We ran r²SCAN on LuZrN2 in P4/mmm and found that its elastic constant C13 is 97.70 GPa, its elastic constant C33 is 484.9 GPa, its elastic constant C44 is 159.0 GPa, its Poisson's ratio (Voigt–Reuss–Hill average) is 0.201, its longitudinal sound speed in the polycrystalline material is 6.835 km s⁻¹ and its transverse elastic wave velocity in the polycrystal is 4.182 km s⁻¹.